{"formula": "tetragonal zircon BiVO4", "sg": "I41/amd", "case": "+2.4% biaxial strain in the (001) plane, other dimensions held", "xc": "PBE0", "computed E_gap [eV]": 4.7}
{"formula": "ZrTiTe4", "sg": "P2/m", "xc": "DFT (LDA)", "remark": "doubtful: the average over energy may be far from the value at the Fermi level itself, and can even change the other way", "D(E) averaged from about 0.2 eV below to about 0.2 eV above E_F [states/eV per atom]": 0.359}
{"formula": "kesterite Cu2ZnSiS4", "sg": "I-4", "xc": "hybrid DFT (HSE06)", "computed E_gap [eV]": 3.0, "measured": "Cu2ZnSiS4 (wurtz-stannite, Pmn21): band gap 2.99 eV (indirect, E perpendicular to c, extrapolated to 0 K)"}
{"formula": "Cd3Zn2Te4Se", "sg": "Cm", "xc": "SG4", "conduction-band effective mass [mₑ]": 0.06}